TlHg2TcF6 (space group P21/m)
functional: r2SCAN+rVV10
technetium electric field gradient (EFG) asymmetry parameter: 0.12

BaMnV2O8 (space group C2/m)
functional: r2SCAN+SOC
manganese orbital moment m_orb for the [−0.47 0 1] spin direction: -0.017 μ_B
Mn orbital moment for magnetization along [302]: -0.017 μ_B